DFT results

Calculations on ScPdSi2 in Cmcm with r2SCAN yield a Fermi-level DOS projected onto Sc 3d orbitals (per eV per Sc atom) of 0.63, a Fermi-level DOS projected onto Pd 4d orbitals (per eV per Pd atom) of 0.13 and a Fermi-level DOS projected onto Si 3p orbitals (per eV per Si atom) of 0.17. With r2SCAN, we obtain for Ba₄Pa₃VO₁₂ in Im3̄m a DOS at the Fermi level (SOC included) of 0.65 per eV per atom.